According to r2SCAN+rVV10, NpCeSr<sub>2</sub>S<sub>6</sub> [P2<sub>1</sub>/c] has a mean atoms-in-molecules (AIM) charge on Sr of 1.57 e, a mean atoms-in-molecules (AIM) charge on Ce of 1.97 e, a mean atoms-in-molecules (AIM) charge on Np of 2.05 e and a mean atoms-in-molecules (AIM) charge on S of -1.19 e.

At the DFT-r2SCAN level, La2P4O13 [C2221] shows a mean atoms-in-molecules (AIM) charge on La of 2.35 e, a mean atoms-in-molecules (AIM) charge on P of 3.89 e and a mean atoms-in-molecules (AIM) charge on O of -1.56 e.

At the DFT-r2SCAN level, RbSO₄F [P1̄, no. 2] shows a single-crystal elastic constant C44 of 8.9 GPa, a single-crystal elastic constant C55 of 12.0 GPa, a single-crystal elastic constant C66 of 10.4 GPa, a single-crystal elastic constant C14 of -0.4 GPa, a single-crystal elastic constant C15 of 2.5 GPa and a single-crystal elastic constant C16 of -0.7 GPa.

According to DFT-r2SCAN, SnAu<sub>3</sub>Sr<sub>4</sub> [Pmm2] has a CIE 1976 lightness of 72, an a* coordinate in CIELAB color space of 3, a colour coordinate b* of 7 and a C* (CIELAB color) of 7.